non-crystalline In–Ga–Zn oxide with [In]:[Ga]:[Zn] = 1:1:2, Zn atom (with a share of the trapped electrons; neighbours O at 2.03 and 2.06 Å; H at 1.72 Å; nearest metal Zn at 2.42 Å; 1.52 Å from the defect) at an O vacancy with one H 2.4 Å away (charge -1; as H on metal; the missing O was bonded to 1 In, 1 Ga and 2 Zn; the metals nearest to the vacant site are Zn at 1.5 Å, Zn at 1.6 Å, In at 2.0 Å, Ga at 3.0 Å and Ga at 3.6 Å) | LAK on r²SCAN geometries (remark: such values missed their lab check; a learned potential made the glass; it may ionize in a larger cell; metals trap two of the electrons, and in HSE06 such forms are almost never as stable as charge +1; includes a lasting rearrangement of the glass) | quadrupole coupling C_Q of ⁶⁷Zn -13.0 MHz | field-gradient asymmetry η 0.46
non-crystalline In–Ga–Zn oxide with [In]:[Ga]:[Zn] = 2:3:1, O atom (neighbours Ga at 1.87 Å (which has 4 O), Zn at 1.93 Å (4 O), Zn at 2.00 Å (5 O), In at 2.38 Å (5 O)), defect-free, melt-quenched sample 4, broadened by 1 eV, energy scale aligned to the experimental peak of ZnO | r²SCAN with half a core hole (remark: such values missed their lab check; a learned potential made the glass) | onset of the O K-edge absorption (where the cross-section reaches 0.25 Mb) 532.55 eV | centroid of the O K-edge absorption (over 528 to 548 eV) 538.96 eV | peak energy of the O K-edge absorption (1st of 2 peaks) 536.3 eV | peak energy of the O K-edge absorption (2nd of 2 peaks) 545.4 eV